Computed values

| formula | symmetry | case | theory | result |
|---|---|---|---|---|
| Ta2V3Re | R-3m | - | HSE06 | softest optical mode frequency at q = 0 (negative if unstable) 150.6 cm-1 |
| trigonal KPbIrH$_{6}$ | P3m1 | - | GGA-PBEsol | softest optical mode frequency at q = 0 (negative if unstable) 62.05 cm-1; ε$_{∞}$ (isotropic average) 5.711; mean long-wavelength refractive index 2.390; signed birefringence (n$_{ε}$ − n$_{ω}$) -0.548 |
| orthorhombic LiHTe | Ama2 | - | HSE06 | softest optical mode frequency at q = 0 (negative if unstable) 57.08 cm-1 |
| trigonal HgB$_{2}$C$_{8}$N$_{8}$ | P-3m1 | +3% isotropic strain within the (0001) plane | HSE06+D3 | softest optical mode frequency at q = 0 (negative if unstable) 51.14 cm-1 |